Computed values

When tetragonal B2NP (I-42d, tetragonal) (-2% uniaxial strain along [100]) is calculated with DFT-r2SCAN, the lattice constant c is 8.157 angstrom, the volumetric mass density is 3.256 g/cm^3, the average nearest-neighbour interatomic distance is 1.706 angstrom, the shortest B–neighbor distance in the first coordination shell is 1.632 angstrom, the first-shell B bond distance (max.) is 1.643 angstrom and the average Poisson strain is 0.395 %. When cubic CoMnZrGe (F-43m, cubic) is calculated with r2SCAN+rVV10, the atomic volume is 13 Å^3/atom. We ran MACE-MPA-0 (machine-learned potential) on SrMg2Zr2O7 (Imm2) (remark: without LO-TO splitting) and found that its highest phonon wavenumber at q = 0 (without LO–TO splitting) is 711 cm^-1. When orthorhombic Al2PtIr (Cmme, orthorhombic) is calculated with DFT-r2SCAN, the DOS within ~0.2 eV of EF is 0.434 states/eV per atom.